DFT results

Compound  Case  Theory  Peak retarding force on the recoiling chlorine atom [eV/Å]  Height of the Cl atom above its initial position when the force peaks [Å]  Polar ejection angle θ as the Cl clears the surface [degrees]  Lateral kinetic energy of the Cl atom as it clears the surface [eV]  Slab KE as Cl clears the surface [eV]  Maximum atomic displacement in the slab as the Cl atom clears the surface [Å]
clean Cu(110) surface after addition of 8.4 Cl/nm²  recoil ejection of Cl from the surface, outermost Cl atom with 2 Cl-Cu bonds to the surface, 4.011 eV recoil along the outward surface normal, 0.72 nm² cell, 0 K, single trajectory  r2SCAN molecular dynamics  2.22  0.58  0  0.00  0.14  0.25